DFT results

Q: What does r2SCAN meta-GGA give for Cu$_{3}$Al (space group R$\bar{3}$m, rhombohedral)?
A: The resistivity from phonons at 300 K (in the basal plane) is 5.045 μΩ cm, the resistivity from phonons at 300 K (along c) is 4.151 μΩ cm, the electron-phonon coupling constant λ is 0.213 and the electrons' mean free path at 300 K is 22.57 nm.

Q: What does HSE06 hybrid DFT give for PbMg$_{2}$ZnSe$_{4}$ (space group Pm, monoclinic)?
A: The lowest optical phonon at the zone centre (negative if imaginary) is 29.35 cm⁻¹.

Q: What does SCAN+rVV10 give for SrNiAuZn (space group R3m) (on the lattice of SrNiCuZn)?
A: The theoretical band gap is 0.00 eV.

Task: estimate the r2SCAN meta-GGA result for Ti$_{5}$Cu (space group Cmmm, orthorhombic).
Answer: volume 16.2 Å³/atom

Task: estimate the PET-OMAD-S (machine-learned potential) result for Cu$_{2}$Al (space group Cmmm, orthorhombic).
Answer: volume 12.3 Å³/atom

Q: What does r2SCAN meta-GGA give for Ti$_{3}$Ru (space group Immm, orthorhombic) (remark: without LO-TO splitting)?
A: The top optical phonon is 282 cm-1.

Q: What does GGA-PBEsol give for NiCo$_{2}$SiGe (space group P$\bar{6}$m2, hexagonal) (at 6 GPa)?
A: The phonon-limited resistivity at 300 K is 13.7 μΩ cm.

Q: What does SG4 give for BiInSb$_{2}$Te$_{6}$ (space group Imm2, orthorhombic)?
A: The volume is 30.6 Å³/atom.